Computed values

Within r2SCAN+SOC, the orthorhombic Y₆Rh₅Cu(010) surface (#65) (14.3 Å thick film) is found to have a D(E) averaged from about 0.2 eV below to about 0.2 eV above EF of 0.572 states/eV per atom.

the hexagonal ScCo₂(101̄0) surface (#194) (4.1 Å thick film) was studied in r2SCAN (remark: doubtful), where its D(E) averaged from about 0.2 eV below to about 0.2 eV above EF equals 0.572 states/eV per atom.

A neutral Mn vacancy in ZrMnPt2 (I4/mmm) (32-atom cell, from the pure elements) was studied in PET-OMat-S (machine-learned potential), where its ΔEf equals 0.59 eV.

the monoclinic Fe₄ZnGa(100) surface (#12) (3.5 Å thick film) was studied in r2SCAN, where its D(E) averaged from about 0.2 eV below to about 0.2 eV above EF equals 0.832 states/eV per atom, its spin polarisation of the electronic states near the Fermi level equals -51.21 % and its maximum local spin moment equals 3.068 Bohr magnetons.

Within HSE12, cubic ZnAg (#227) is found to have a D(E) averaged from about 0.4 eV below to about 0.4 eV above EF of 0.218 states/eV per atom.

the rhombohedral Ir₃Co(112̄0) surface (#166) (8.0 Å thick film) was studied in HSE06 (remark: doubtful), where its electron work function equals 4.49 eV.

A neutral Se vacancy (site 1 of 4) in W3SnS4Se4 (Pm) (24-atom cell) was studied in r2SCAN, where its D(E) averaged from about 0.4 eV below to about 0.4 eV above EF equals 0.171 states/eV per atom.

WTaPt2 (C2/m) was studied in v2-sregTM, where its D(E) averaged from about 0.4 eV below to about 0.4 eV above EF equals 0.654 states/eV per atom.

the tetragonal Sr₂TiO₃F₂(100) surface (#129) (5.6 Å thick film) was studied in HSE06, where its ionization energy equals 6.42 eV.

Within HSE06, the point defect As_{Ge} (7-fold site) in rhombohedral Y₂PtAl₆Ge₄ (#166) (substitution level 1/16) is found to have a D(E) averaged from about 0.4 eV below to about 0.4 eV above EF of 0.216 states/eV per atom.

orthorhombic Ta₂RuCo₂Ni₃ (#38) was studied in r2SCAN, where its average distance from Ni to its 12 nearest neighbors equals 2.601 angstrom.

Within r2SCAN, the point defect Ge_{C} (site 1 of 2) in rhombohedral Si₆C (#160) (substitution level 1/8) is found to have a substitutional energy of -1.88 eV.

Within HSE06, L12 FePd₃ (#221) is found to have a net magnetic moment μ of 1.14 μB/atom. As measured, it has a saturation moment per atom of 0.975 μB (Cu3Au type (L1_2)).

The (110) surface of HfRhPdSn (F-43m) (9.2 Å film) was studied in r2SCAN, where its theoretical band gap Eg equals 0.00 eV.

The point defect Zr_{Ag} in L12 Pt₃Ag (substitution level 1/8) was studied in r2SCAN, where its cell parameter a equals 3.976 angstrom, its average distance from the impurity site to the 12 nearest atoms equals 2.805 angstrom and its ΔV_atom/V_atom equals 0.660 %.

Within PBEsol, the neutral point defect Mg_{Al} in monoclinic Mg₆ZnAl (#12) (32-atom supercell, elemental reference states) is found to have a ΔEf of 0.07 eV.

Within MS-PBEl, the hexagonal HfNiP(112̄0) surface (#194) (5.5 Å thick film) is found to have a D(E) averaged from about 0.2 eV below to about 0.2 eV above EF of 0.745 states/eV per atom.

Within HSE06, Bi substituting for Pd (site 3 of 4) in Pd20Te7 (R-3) (1 in 20) is found to have a substitutional energy of 1.00 eV.

A sheet of trigonal Mn₂NiO₈ (#147) (3L) was studied in LDA, where its ionization energy equals 7.68 eV.

Within HSE06, the point defect Zr_{Ti} in cubic Ti₄Co₇Ge₆ (#229) (substitution level 1/8) is found to have a D(E) averaged from about 0.4 eV below to about 0.4 eV above EF of 0.579 states/eV per atom.

monoclinic CoNi₂Au₃Sn₆ (#12) was studied in PBEsol, where its bulk modulus K equals 116 GPa.

The point defect In_{Au} (site 3 of 4) in trigonal Au₄Ga₃Sb₃ (#156) (substitution level 1/12) was studied in optPBE-vdW, where its D(E) averaged from about 0.4 eV below to about 0.4 eV above EF equals 0.388 states/eV per atom.

the tetragonal HfPd₅Cu₂(100) surface (#139) (10.0 Å thick film) was studied in N12, where its D(E) averaged from about 0.2 eV below to about 0.2 eV above EF equals 0.255 states/eV per atom.

Within r2SCAN, Te substituting for S (site 1 of 2) in Sc8As3SeS4 (R-3m) (1 in 8) is found to have a substitutional energy of 2.36 eV.

the tetragonal Ca₆GaAl(100) surface (#139) (7.9 Å thick film) was studied in vdW-DF-cx (remark: doubtful: it includes the strain energy of another functional's geometry), where its surface formation energy equals 0.79 J m⁻².

Within PET-MAD-S 1.6 (machine-learned potential), In4AlAs2Sb3 (Imm2) is found to have an E_form of -0.29 eV atom⁻¹.

the orthorhombic La₅YIn₆(010) surface (#71) (7.7 Å thick film) was studied in MS-PBEl, where its D(E) averaged from about 0.2 eV below to about 0.2 eV above EF equals 0.847 states/eV per atom.

the hexagonal Ca₃Sn(0001) surface (#194) (8.3 Å thick film) was studied in r2SCAN (remark: doubtful), where its electron work function equals 3.00 eV.

Within HSE06, the point defect Si_{P} (site 1 of 2) in triclinic BaCoP₂O₇ (#2) (substitution level 1/12) (remark: doubtful: it includes the strain energy of another functional's geometry) is found to have a substitutional energy of 1.31 eV.

The point defect As_{Se} (site 3 of 4) in triclinic TaMo₃S₄Se₄ (#1) (substitution level 1/8) was studied in HSE06+D3(BJ), where its D(E) averaged from about 0.4 eV below to about 0.4 eV above EF equals 0.295 states/eV per atom.

A neutral La vacancy in LaAg3Zn2 (P6/mmm) (36-atom cell, from the pure elements) was studied in HSE06 (remark: doubtful: it includes the strain energy of another functional's geometry), where its ΔEf equals 2.47 eV.

Within HISS, the point defect H_{O} in scheelite-type SrMoO₄ (doped with 6.25% hydrogen) is found to have a theoretical E_gap (HOMO-LUMO) of 3.166 eV and a total spin moment per cell of 1 Bohr magnetons.